Calculated properties

compound & symmetry & functional & remark & ΔH$_{f}$ [eV atom⁻¹] \\
\hline
trigonal CaYLi$_{2}$Pb$_{2}$ & P$\bar{3}$m1 & PET-OMat-S (machine-learned potential) & - & -0.51 \\
monoclinic Mn$_{13}$Co$_{2}$ & C2/m & DFT (r2SCAN) & doubtful & 0.03 \\
orthorhombic BaMgLa$_{2}$O$_{5}$ & Immm & DFT (r2SCAN) & - & -3.38 \\
PdAgSn6 & R-3 & PET-OMat-S (machine-learned potential) & - & -0.09 \\
cubic Sr$_{2}$CuSb & Fm$\bar{3}$m & WC & - & -0.55 \\
trigonal ordered Cd$_{0.125}$Mg$_{0.875}$O & P3m1 & DFT (LDA) & doubtful: it includes the strain energy of another functional's geometry & -2.50 \\
monoclinic Ti$_{2}$Ge$_{2}$Te$_{7}$ & C2/m & DFT-PBEsol & - & -0.22 \\
tetragonal Sn$_{5}$SSe$_{3}$Te & I4mm & SOGGA11 & - & -0.38 \\
WAl8 & I4/mmm & hybrid DFT (HSE06) & - & 0.00 \\
orthorhombic Cs$_{2}$K$_{2}$ZrSe$_{4}$ & C222 & DFT (r2SCAN) & - & -1.46 \\
monoclinic Ag$_{2}$SiS$_{3}$ & Cc & hybrid DFT (HSE06) & - & -0.46 \\
tetragonal MgIn$_{2}$SiN$_{4}$ & I$\bar{4}$2m & SevenNet-0 (machine-learned potential) & - & -0.52 \\